Computed values

InGa4N5 (Cm, no. 8), neutral Ga vacancy defect (site 3 of 4), 30-site supercell; M05 (remark: doubtful); calculated maximum bandgap in the neighbourhood of the Fermi energy 1.411 eV [experiment: In0.20Ga0.80N (alloy, P63mc): band gap = 2.4 eV (film, 298 K, n-type, corrected for Fermi energy using interpolated electron mass, resonant Raman scattering)]
La4Au3Ag (Pm); HSE06; density of electronic states g(E) within roughly 0.4 eV on either side of the Fermi level 0.673 states/eV per atom
Au3Ag (Pmm2, no. 25), neutral Ag vacancy defect, 32-atom simulation cell, Ag-rich chemical potentials; PBEsol; defect formation enthalpy ΔHf 0.80 eV
PbSn4Se5 (C2/m); PBEsol (remark: without LO-TO splitting); ω_max(Γ) 140 cm-1
ZnSnO3 (Pnc2), (010) surface, 3.9 Å film; PBEsol; CBM depth below vacuum 5.47 eV
CuCoNiS4 (Imma), neutral S vacancy (next to 2 Co, 1 Cu and 1 Ni), 28-atom cell, from the pure elements; r²SCAN; defect formation enthalpy ΔHf 1.94 eV
Pd5Sn (R32, no. 155); PBEsol; atomic volume 15.3 Å³ per atom
Ti2MoC3 (Pnma, no. 62), (001) surface, d_slab = 13.7 Å; PET-OMat-S (machine-learned potential); E_surf 3.05 J/m^2
A15 Ta3Au (Pm-3n, no. 223), Na-on-Au substitution, 1-in-8 replacement; HSE12s; density of electronic states g(E) within roughly 0.4 eV on either side of the Fermi level 0.899 states/eV per atom
Hf2ZrTiN2 (Amm2, no. 38); LDA; density of electronic states g(E) within roughly 0.2 eV on either side of the Fermi level 0.464 states/eV per atom
Sr2Pd2Bi3 (C2/m, no. 12), (100) surface, d_slab = 15.9 Å; HSE06; work function Φ 3.09 eV
Zr2FeIn, slab model of the (110) surface, about 9 Å thick, orientation given in the ordered crystal's axes, with gallium in place of the outermost indium; BEEF-vdW; density of electronic states g(E) within roughly 0.2 eV on either side of the Fermi level 0.747 states/eV per atom